First-principles data

We ran r2SCAN on HSE06 geometries on the Sn–Ba complex ($\mathrm{Sn_{Hf}}$–$\mathrm{Ba_{Hf}}$) in baddeleyite-type HfO$_{2}$ (charge -1, spin 1/2, about C1 symmetry, nucleus: Hf with 8 O at 2.05 to 2.85 Å, 2.14 Å from the atom with the most spin) and found that its net spin on the atom (in its Voronoi cell) is -0.007 electrons.